Calculated properties

DFT (r2SCAN) predicts that a Ga atom (bonded to 4 O; to 5 O without the defect; 2.43 Å from the defect) at an O vacancy holding one H (charge +1; as H on metal; the missing O was bonded to 1 In and 3 Ga; nearest metals Ga at 2.0 Å, Ga at 2.3 Å, Ga at 2.4 Å, In at 2.5 Å and Ga at 3.7 Å) in InGaZnO4 in the amorphous phase (remark: such values missed their lab check; a learned potential made the glass) has a ⁷¹Ga quadrupolar coupling constant C_Q of 31.7 MHz and a quadrupole asymmetry parameter η of 0.28.